First-principles data

According to DFT (r2SCAN), the strontium nickel zinc arsenide Sr₂NiZn₂As₃ in P6₃/mmc has an ωp of 2.40 eV, a root-mean-square Fermi velocity of 3.83 ×10⁵ m/s, a λ × ρ0 of 39.8 ×10⁻¹⁶ Ω m², a minimum plasma frequency of 0.17 eV, a highest plasma frequency ωp in any direction of 2.94 eV and a figure of merit ρλ along the optimal transport axis of 26.6 ×10⁻¹⁶ Ω m².
At the DFT (r2SCAN) level, the lanthanum molybdenum carbide La₃MoC₃ in Cmcm shows an ωp of 2.23 eV, a root-mean-square Fermi velocity of 3.72 ×10⁵ m/s, a λ × ρ0 of 38.8 ×10⁻¹⁶ Ω m², a minimum plasma frequency of 1.24 eV, a highest plasma frequency ωp in any direction of 3.42 eV and a figure of merit ρλ along the optimal transport axis of 17.3 ×10⁻¹⁶ Ω m².
According to DFT (r2SCAN), CaIrGe₂Si in I4mm has an ωp of 4.50 eV, a root-mean-square Fermi velocity of 6.66 ×10⁵ m/s, a λ × ρ0 of 17.1 ×10⁻¹⁶ Ω m², a minimum plasma frequency of 4.09 eV, a highest plasma frequency ωp in any direction of 5.22 eV and a figure of merit ρλ along the optimal transport axis of 12.3 ×10⁻¹⁶ Ω m².
According to DFT (r2SCAN), the Sr-Sc-Zn-Ga compound SrScZn₂Ga₂ in P-3m1 has an ωp of 3.87 eV, a root-mean-square Fermi velocity of 5.64 ×10⁵ m/s, a λ × ρ0 of 19.7 ×10⁻¹⁶ Ω m², a minimum plasma frequency of 3.12 eV, a highest plasma frequency ωp in any direction of 4.19 eV and a figure of merit ρλ along the optimal transport axis of 17.0 ×10⁻¹⁶ Ω m².